{"formula": "LaAu2Ge2", "sg": "I4/mmm", "case": "neutral Au vacancy, 25-atom cell, from the pure elements", "xc": "PBEsol", "E_f [eV]": 0.64}
{"formula": "ZnBi2MnO6", "sg": "R3", "case": "neutral O interstitial, 30-atom cell, from the pure elements", "xc": "r2SCAN+rVV10", "remark": "doubtful: it includes the strain energy of another functional's geometry", "E_f [eV]": 1.02}